{"compound": "InK2RbCl4", "space_group": "P2/m", "system": "-0.75% equibiaxial strain in (001)", "method": "DFT-PBEsol", "remark": "without LO-TO splitting", "maximum zone-center phonon frequency (no LO-TO splitting) [cm-1]": 149}
{"compound": "Tl2MgS4", "space_group": "R-3m", "system": "in the MgTl2Se4 lattice", "method": "HSE06+D3(BJ)", "remark": "without LO-TO splitting", "maximum zone-center phonon frequency (no LO-TO splitting) [cm-1]": 368}
{"compound": "Al2Ga2P3Sb", "space_group": "P3m1", "method": "SevenNet-0 (machine-learned potential)", "remark": "without LO-TO splitting", "maximum zone-center phonon frequency (no LO-TO splitting) [cm-1]": 396}
{"compound": "Cd2K2OSe2", "space_group": "C2/m", "method": "DFT-r2SCAN", "remark": "without LO-TO splitting", "maximum zone-center phonon frequency (no LO-TO splitting) [cm-1]": 580}
{"compound": "rhombohedral CuLaO3", "system": "+2.4% [11-20] uniaxial strain, lateral dimensions fixed", "method": "MACE-MPA-0 (machine-learned potential)", "remark": "without LO-TO splitting", "maximum zone-center phonon frequency (no LO-TO splitting) [cm-1]": 484}
{"compound": "Al2SeSCl2", "space_group": "P-1", "method": "rVV10", "remark": "without LO-TO splitting", "maximum zone-center phonon frequency (no LO-TO splitting) [cm-1]": 538}
{"compound": "stannite-type CdCu2GeTe4", "system": "uniaxial [001] strain of -0.8%", "method": "DFT-PBEsol", "remark": "without LO-TO splitting", "maximum zone-center phonon frequency (no LO-TO splitting) [cm-1]": 221}
{"compound": "Y2SiMoO8", "space_group": "I-4", "method": "DFT-r2SCAN", "remark": "without LO-TO splitting", "maximum zone-center phonon frequency (no LO-TO splitting) [cm-1]": 896}